non-crystalline SiO2 with 4.1 surface OH per nm², reaction O-H* + (O)2Sn(NMe2)2* → (O)3Sn(NMe2)* + HNMe2 (later ligand exchange; following O-H* + Sn(NMe2)4 → O-Sn(NMe2)3* + HNMe2 and then O-H* + O-Sn(NMe2)3* → (O)2Sn(NMe2)2* + HNMe2; the grafted Sn is bonded to two O of the surface), surface cell area 1.45 nm²
functional: r²SCAN+rVV10
remark: one patch of a glass that a learned potential made
Bader partial charge of the reacting oxygen atom at the transition state: -1.52 e
Bader partial charge of the reacting hydrogen atom at the transition state: 0.62 e
Bader partial charge of the reacting tin atom at the transition state: 2.27 e
Bader partial charge of the reacting nitrogen atom at the transition state: -1.19 e